First-principles data

At the HSE06 + transition-state theory with a kT/h prefactor level, near-interface regular oxygen atom, a-HfO2 on a-In2O3 (1.0 Å into the amorphous HfO2 from interface 1, total charge +1, reaction: O-H → H on another O, sought towards the channel's middle) (remark: one path at one site in one model; not checked against measurements) shows a zero-point-corrected log10 of the reverse reaction rate in s⁻¹ at 125 °C of 7.1 and a zero-point-corrected log10 of the reverse reaction rate in s⁻¹ at 400 °C of 9.7.
At the RPBE + transition-state theory with a kT/h prefactor level, a trivalent silicon defect bonded to three oxygen atoms near the interface of SiO2 on the polar faces of 4H-SiC (4.6 Å into the amorphous SiO2 from interface 1, the Si face, (0001), of 4H-SiC against SiO2, total charge 0, reaction: Si• + HF → Si-F + H) (remark: one path at one site in one model; the released atom ends up bonded, not free; an end point may not be fully relaxed; more than one step, with one saddle converged; not checked against measurements) shows a zero-point-corrected log10 of the reverse reaction rate in s⁻¹ at 125 °C of -29.7 and a zero-point-corrected log10 of the reverse reaction rate in s⁻¹ at 400 °C of -12.1.